A surface Ir atom (bonded to H and 9 Ir; 1.2 Å below the adsorbate-free surface's top heavy atom) beside intact adsorbed AlH3(NMe3) on Ir(111), with a quarter layer of O in fcc hollows (2×2) (coverage 0.98 per nm²) was studied in RPBE ΔSCF on r²SCAN+rVV10 geometries (remark: its lab check passed, but had no case like this; at best metastable, as a reacted form is lower), where its core-level Ir 4f7/2 binding energy (from the Fermi level, calibrated to one measured line) equals 60.20 eV and its core-level Ir 4f7/2 binding-energy shift (relative to the substrate's own line) equals -0.61 eV.